Simulation summary

Task: estimate the PBEsol ΔSCF on r²SCAN+rVV10 geometries result for a surface O atom (bonded to Si, and to Si of the adsorbate; 0.1 Å above the adsorbate-free surface's top heavy atom) beside the adsorbed product of the step O-SiH(NMe2)2* + H2O → O-SiH(NMe2)(OH)* + HNMe2 (earlier: SiH(NMe2)3 binds at O-H and loses NMe2 as HNMe2) on α-cristobalite SiO2(101) with 4.9 single silanols per nm² (coverage 0.61 per nm²) (remark: its lab check passed, but had no case like this; the product may have lower forms).
Answer: O 1s XPS peak position on a binding-energy scale zeroed at the adsorbate-free surface's vacuum level and calibrated with one measured line 537.82 eV and O 1s binding energy shift relative to the substrate peak -0.12 eV

Task: estimate the r²SCAN ΔSCF on r²SCAN+rVV10 geometries result for a surface O atom (bonded to H and Hf, and to Al of the adsorbate; donating an H bond to O; level with the adsorbate-free surface's top heavy atom) beside intact adsorbed AlMe2Cl on hydroxylated monoclinic HfO2(-111) surface (2.3 terminal OH/nm², 2.3 bridging OH/nm²) (0.76 nm⁻² coverage) (remark: its lab check passed, but had no case like this).
Answer: O 1s XPS peak position on a binding-energy scale zeroed at the adsorbate-free surface's vacuum level and calibrated with one measured line 536.82 eV, O 1s binding energy shift relative to the substrate peak 1.62 eV, O 1s CLS in the initial-state approximation, relative to the substrate peak 0.38 eV and final-state (screening) contribution to the O 1s binding energy shift from the substrate line 1.24 eV

Q: What does r²SCAN ΔSCF on r²SCAN+rVV10 geometries give for a surface O atom (bonded to H and 2 Al, and to Hf of the adsorbate; donating an H bond to O; 1.3 Å below the adsorbate-free surface's top heavy atom) beside intact adsorbed HfI4 on amorphous Al2O3 with 7.2 OH per nm² (coverage 0.90 per nm²) (remark: its lab check passed, but had no case like this; one small patch, and a learned potential made the glass; the surface is metastable, as it has a lower form; a bond of the surface opens)?
A: The O 1s XPS peak position on a binding-energy scale zeroed at the adsorbate-free surface's vacuum level and calibrated with one measured line is 537.19 eV, the O 1s binding energy shift relative to the substrate peak is 1.16 eV, the O 1s CLS in the initial-state approximation, relative to the substrate peak is 1.18 eV and the final-state (screening) contribution to the O 1s binding energy shift from the substrate line is -0.02 eV.